Formula  Space group  Case  Functional  Remark  Result
AlN$_2$Ti  I4$_1$/amd  Ni$_{\mathrm{Ti}}$ defect, ordered alloy  RPBE on r2SCAN geometries  not checked against measurements  solution energy of Ni relative to bulk Ni and bulk Ti 3.85 eV
reaction Al(Me-amd)(CH3)* → Al(CH3)* + Me-amd* on Ru(10-15)  -  Me-amd: N,N'-dimethylacetamidinate  harmonic transition-state theory on rev-vdW-DF2  this method missed its lab check on barriers; no saddle, as the path falls straight to the products  lg(k$_{fwd}$/s⁻¹) at 200 °C 12.2; lg(k$_{fwd}$/s⁻¹) at 300 °C 12.3; lg(k$_{fwd}$/s⁻¹) at 400 °C 12.4; common logarithm of the rate constant of the back reaction in s⁻¹ per site, at 300 °C and unit coverages 7.8
a free-standing (100) film of 6 cation layers cut from monoclinic (P21/c) ZrO2  -  with 1 × (O replaced by NH) on each face per 28 Å² cell  one-shot HSE06 on r2SCAN+rVV10 orbitals and geometries  not checked against measurements; sensitive to the arrangement of H; the k-mesh can miss a band edge  electron affinity from the bulk CBM, averaged over both surfaces 1.75 eV
polar Pca2₁ Hf$_{0.5}$Zr$_{0.5}$O$_2$ with cation-site fractions of 6.25% Lu and 6.25% Ta  -  zero stress, single Hf$_{14}$Zr$_{14}$Lu$_2$Ta$_2$O$_{64}$ SQS, single domain, axis 1 ∥ long axis, axis 3 ∥ P (fluorite reference)  r2SCAN  not checked against measurements  elastic constant C$_{11}$ 359 GPa; elastic constant C$_{22}$ 396 GPa; elastic constant C$_{33}$ 388 GPa; elastic constant C$_{23}$ 128 GPa; elastic constant C$_{13}$ 105 GPa; elastic constant C$_{12}$ 138 GPa
SiO$_2$ on the (0001) and (000-1) surfaces of 4H-SiC  -  interstitial H (charge -1; 1.7 Å into the amorphous SiO2 from the interface at the C face (000-1) of 4H-SiC; nearest its centre are H at 0.0 Å, Si at 1.5 Å and H at 2.3 Å) in a stack  PBEsol on HSE06 geometries  atoms' shifts narrowly missed their lab check; one small model of the interface; atoms move off their sites  defect-induced Si 2p core-level binding-energy shift without final-state effects, for an individual atom 3.3 Å from the defect centre -0.40 eV; defect-induced Si 2p core-level binding-energy shift without final-state effects, for an individual atom 3.4 Å from the defect centre -0.59 eV; defect-induced C 1s core-level binding-energy shift without final-state effects, for an individual atom 3.4 Å from the defect centre -0.75 eV
gaseous SnH3(OMe)  -  name: trihydrido(methoxo)tin  ωB97X-D3(BJ)  -  zero point energy (ZPE) 1.695 eV
clean Pt(111)  -  one impact of a neutral 14.3 eV Xe atom, projectile launched 45° from the normal, aimed to miss one top-layer platinum atom by 1.84 Å and another by 1.91 Å, 0 K substrate  r2SCAN molecular dynamics  not checked against measurements; one trajectory, not a mean  kinetic energy of the reflected xenon atom 6.97 eV; fraction of incident energy retained by the reflected Xe 48.7 %; θ$_f$ (scattered Xe, from normal) 46 degrees; deflection angle of the reflected Xe from its incoming direction 90 degrees
reaction Si$_3$Cl$_8$(g) + e⁻ → Si(SiCl$_3$)Cl$_2$⁻(g) + SiCl$_3$(g)  -  parent molecule: octachlorotrisilane  r2SCAN-D4//ωB97X-D3(BJ)  not checked against measurements  thermodynamic threshold (T = 0 K) 0.01 eV